Crystal, Space group, Case, Method, Remark, Surface energy [J/m²]
calcium platinum aluminum silicide (CaPt2AlSi), "P4/nmm, #129", "(100) surface plane, 4.1 Å thick film", r2SCAN meta-GGA, -, 1.19
potassium iridium fluoride (KIrF6), "R-3m, #166", "(11-20) surface plane, 15.2 Å thick film", GGA-PBEsol, -, 0.06
HfMoGe, Pnma, "(001) surface, 12.4 Å film", r2SCAN meta-GGA, -, 2.29
Heusler GaPd2Sc(110), -, 11.1 Å thick film, GGA-PBEsol, -, 1.35
Ga5P3Sb2(100), "Imm2, #44", 8.1 Å thick film, HSE06 hybrid DFT, -, 0.61
Sc2ZnAl2, P4/mbm, "(100) surface, 13.1 Å film", HSE06 hybrid DFT, doubtful: it includes the strain energy of another functional's geometry, 1.59
VRh3, Pm-3m, "(311) surface, 6.8 Å film", PET-MAD-S 1.6 (machine-learned potential), -, 2.83
Rb2AuCl, R-3m, "(10-10) surface, 6.8 Å film", GGA-PBEsol, -, 0.28
NbV2W3Mo6 intermetallic, "Cmmm, #65", "(010) surface plane, 14.0 Å thick film", r2SCAN+SOC, doubtful: it includes the strain energy of another functional's geometry, 3.74
PuOs2Si2, I4/mmm, "(100) surface, 4.1 Å film", r2SCAN meta-GGA, doubtful: it includes the strain energy of another functional's geometry, 2.34
lanthanum indium germanide (La3In2Ge), "P-3m1, #164", "(10-10) surface plane, 18.6 Å thick film", vdW-DF3-opt1, doubtful: it includes the strain energy of another functional's geometry, 1.03
MnIr4 intermetallic, "I4/m, #87", "(001) surface plane, 3.8 Å thick film", BLYP, not the ground state; doubtful: it includes the strain energy of another functional's geometry, 2.33
TaMo10 intermetallic, "C2/m, #12", "(110) surface plane, 4.1 Å thick film", PET-MAD-S 1.6 (machine-learned potential), -, 3.11
strontium rhodium palladium phosphide (SrRhPdP2), "I-4m2, #119", "(100) surface plane, 6.2 Å thick film", HSE06 hybrid DFT, doubtful: it includes the strain energy of another functional's geometry, 0.84
SrCaAu2Ga2, P-3m1, "(11-20) surface, 4.6 Å film", HSE06 hybrid DFT, doubtful: it includes the strain energy of another functional's geometry, 0.83
uranium bismuth nitride (U2BiN2), "I4/mmm, #139", "(101) surface plane, 11.0 Å thick film", DFT-LDA, doubtful: it includes the strain energy of another functional's geometry, 1.56
lanthanum indium germanide (La2InGe), "Amm2, #38", "(010) surface plane, 13.9 Å thick film", DFT-LDA, doubtful: it includes the strain energy of another functional's geometry, 1.16
TiZn3 intermetallic, "P6_3/mmc, #194", "(0001) surface plane, 4.3 Å thick film", r2SCAN meta-GGA, -, 1.39
GeNi4SiSr2(10-10), "P-3m1, #164", 3.5 Å thick film, HSE06 hybrid DFT, doubtful: it includes the strain energy of another functional's geometry, 1.46
Y3Co2Zn, P4/mmm, "(110) surface, 9.4 Å film", PET-OMat-S (machine-learned potential), -, 1.04
lakargiite (CaO3Zr), -, "(001) surface plane, 8.3 Å thick film", vdW-DF2, doubtful: it includes the strain energy of another functional's geometry, 1.21
VWAl, P3m1, "(11-20) surface, 8.7 Å film", MS0, doubtful: it includes the strain energy of another functional's geometry, 2.72
europium palladium germanide (EuPdGe3), "I4mm, #107", "(100) surface plane, 6.6 Å thick film", r2SCAN meta-GGA, -, 0.82
Pd6Au2Ag, C2/m, "(100) surface, 8.4 Å film", r2SCAN+SOC, doubtful: it includes the strain energy of another functional's geometry, 1.69
Ti3Ir2Zn3 intermetallic, "P-62m, #189", "(10-10) surface plane, 6.0 Å thick film", r2SCAN meta-GGA, -, 2.34
paramontroseite O2V(100), -, 18.5 Å thick film, GGA-PBEsol, -, 0.47
LaTi2Ga4 intermetallic, "I4/mmm, #139", "(100) surface plane, 6.8 Å thick film", HSE06 hybrid DFT, doubtful: it includes the strain energy of another functional's geometry, 1.45
strontium magnesium zinc fluoride (SrMgZn2F8), "Cmmm, #65", "(010) surface plane, 7.0 Å thick film", r2SCAN meta-GGA, -, 0.44
Ca2In2Bi3 intermetallic, "C2/m, #12", "(100) surface plane, 8.1 Å thick film", optB88-vdW, doubtful: it includes the strain energy of another functional's geometry, 0.53
MnCu2Zn6, C2/m, "(010) surface, 7.6 Å film", HSE12, not the ground state; doubtful: it includes the strain energy of another functional's geometry, 1.12
NiCu4 intermetallic, "I4/mmm, #139", "(101) surface plane, 7.4 Å thick film", EAM (force field), -, 2.37
ZnInGa intermetallic, "C2/m, #12", "(001) surface plane, 17.9 Å thick film", GGA-PBEsol, -, 0.82